{"compound": "a-In–Ga–Zn–O with cation ratio In:Ga:Zn = 1:3:6", "system": "O atom (bonded to 4 Zn; 3.34 Å from the defect) at an O vacancy (charge 0; the missing O was bonded to 1 Ga and 3 Zn; nearest metals Ga at 1.6 Å, Zn at 1.6 Å, Zn at 1.9 Å, Zn at 2.5 Å and Zn at 3.3 Å)", "method": "r2SCAN", "remark": "such values missed their lab check; a learned potential made the glass", "¹⁷O NMR quadrupolar coupling parameter C_Q [MHz]": -1.03, "EFG tensor asymmetry": 0.65}
{"compound": "amorphous In-Ga mixed oxide with a molar In-to-Ga ratio of 1:1", "system": "O atom (bonded to 3 Ga; 2.54 Å from the defect) at an O vacancy (charge +2; the missing O was bonded to 2 In and 1 Ga; nearest metals In at 2.2 Å, In at 2.2 Å, Ga at 2.3 Å, Ga at 3.5 Å and Ga at 3.5 Å)", "method": "LAK on r2SCAN geometries", "remark": "such values missed their lab check; a learned potential made the glass", "¹⁷O NMR quadrupolar coupling parameter C_Q [MHz]": 4.86}
{"compound": "amorphous In-Zn mixed oxide with a molar In-to-Zn ratio of 1:3", "system": "O atom (bonded to 1 In and 3 Zn at 1.96 to 2.43 Å), defect-free quenched configuration #3", "method": "r2SCAN with semicore states", "remark": "such values missed their lab check; a learned potential made the glass; the sign means little, as η is near 1", "¹⁷O NMR quadrupolar coupling parameter C_Q [MHz]": -3.49}
{"compound": "amorphous Ga-Zn mixed oxide with a molar Ga-to-Zn ratio of 1:5", "system": "O atom (bonded to 1 Ga and 3 Zn; 3.20 Å from the defect) at an O vacancy holding one H (charge -1; as H on metal; the missing O was bonded to 1 Ga and 2 Zn; nearest metals Zn at 1.8 Å, Zn at 2.1 Å, Zn at 2.7 Å, Zn at 2.7 Å and Ga at 2.9 Å)", "method": "LAK on r2SCAN geometries", "remark": "such values missed their lab check; a learned potential made the glass; metals trap two of the electrons, and in HSE06 such forms are almost never as stable as charge +1", "¹⁷O NMR quadrupolar coupling parameter C_Q [MHz]": -3.20}
{"compound": "amorphous Ga-Zn mixed oxide with a molar Ga-to-Zn ratio of 1:2", "system": "O atom (bonded to 4 Zn; 3.59 Å from the defect) at interstitial H (charge +1; as a hydroxyl; nearest metals Zn at 2.5 Å, Zn at 2.5 Å, Zn at 2.7 Å, Zn at 2.9 Å and Zn at 3.2 Å)", "method": "HSE06 on r2SCAN geometries", "remark": "such values missed their lab check; a learned potential made the glass; includes a lasting rearrangement of the glass; the sign means little, as η is near 1", "¹⁷O NMR quadrupolar coupling parameter C_Q [MHz]": 1.62}
{"compound": "a-In–Ga–Zn–O with cation ratio In:Ga:Zn = 2:1:2", "system": "O atom (bonded to 4 In at 2.08 to 2.46 Å), defect-free quenched configuration #1", "method": "r2SCAN", "remark": "such values missed their lab check; a learned potential made the glass", "¹⁷O NMR quadrupolar coupling parameter C_Q [MHz]": -3.32, "EFG tensor asymmetry": 0.88}
{"compound": "a-InGaZnO4 at a low density of 4.75 g/cm³", "system": "O atom (bonded to 2 In and 2 Zn; 3.93 Å from the defect) at an O vacancy (charge 0; the missing O was bonded to 3 In; nearest metals In at 1.8 Å, In at 1.9 Å, In at 2.3 Å, Ga at 3.2 Å and Zn at 3.6 Å)", "method": "HSE06 on r2SCAN geometries", "remark": "such values missed their lab check; a learned potential made the glass", "¹⁷O NMR quadrupolar coupling parameter C_Q [MHz]": 2.40}
{"compound": "amorphous In-Ga-Zn oxide (In:Ga:Zn = 3:2:1)", "system": "O atom (bonded to 1 In, 2 Ga and 1 Zn; 3.74 Å from the defect) at an O vacancy holding two H (charge +2; as one H on metal and a hydroxyl; the missing O was bonded to 2 In and 1 Zn; nearest metals In at 1.9 Å, Zn at 2.3 Å, In at 2.6 Å, Ga at 2.9 Å and Ga at 3.3 Å)", "method": "LAK on r2SCAN geometries", "remark": "such values missed their lab check; a learned potential made the glass", "¹⁷O NMR quadrupolar coupling parameter C_Q [MHz]": 3.32}
{"compound": "a-In–Ga–Zn–O with cation ratio In:Ga:Zn = 2:2:1", "system": "O atom (bonded to 2 Ga and 1 Zn; 2.70 Å from the defect) at interstitial H (charge -1; as a hydroxyl; nearest metals Zn at 2.4 Å, Ga at 2.5 Å, In at 2.5 Å, In at 3.0 Å and Ga at 3.2 Å)", "method": "HSE06 on r2SCAN geometries", "remark": "such values missed their lab check; a learned potential made the glass; it may ionize in a larger cell; metals trap two of the electrons, and in HSE06 such forms are almost never as stable as charge +1", "¹⁷O NMR quadrupolar coupling parameter C_Q [MHz]": 5.04}
{"compound": "a-In–Ga–Zn–O with cation ratio In:Ga:Zn = 1:3:2", "system": "O atom (bonded to 2 Ga and 1 Zn at 1.85 to 1.94 Å) (the lower in coupling of 2 such), defect-free quenched configuration #1", "method": "r2SCAN with semicore states", "remark": "such values missed their lab check; a learned potential made the glass", "¹⁷O NMR quadrupolar coupling parameter C_Q [MHz]": 5.51}
{"compound": "amorphous In-Ga mixed oxide with a molar In-to-Ga ratio of 3:1", "system": "O atom (bonded to 4 In; 3.60 Å from the defect) at an O vacancy (charge +2; the missing O was bonded to 3 In; nearest metals In at 2.3 Å, In at 2.5 Å, In at 2.6 Å, In at 2.6 Å and Ga at 3.5 Å)", "method": "r2SCAN", "remark": "such values missed their lab check; a learned potential made the glass; the sign means little, as η is near 1", "¹⁷O NMR quadrupolar coupling parameter C_Q [MHz]": -3.18, "EFG tensor asymmetry": 0.97}
{"compound": "amorphous In-Zn mixed oxide with a molar In-to-Zn ratio of 1:1", "system": "O atom (bonded to 4 In; 2.66 Å from the defect) at an O vacancy holding one H (charge +1; as H on metal; the missing O was bonded to 4 In; nearest metals In at 2.1 Å, In at 2.1 Å, In at 2.4 Å, In at 2.5 Å and In at 3.6 Å)", "method": "HSE06 on r2SCAN geometries", "remark": "such values missed their lab check; a learned potential made the glass", "¹⁷O NMR quadrupolar coupling parameter C_Q [MHz]": 2.39}